DFT results

SbSc2Se (space group R-3m), (11-20) slab, 9.9 Å film by r2SCAN (remark: doubtful: it includes the strain energy of another functional's geometry) → surface energy γ 0.9 J/m2
Al2FeGa4Y2 (space group I4/mmm) by PBEsol+SOC → density of electronic states g(E) within roughly 0.4 eV on either side of the Fermi level 0.473 states/eV per atom, maximum spin magnetic moment on a single atom 1.415 Bohr magnetons, max. abs. orbital moment on a single atom 0.072 Bohr magnetons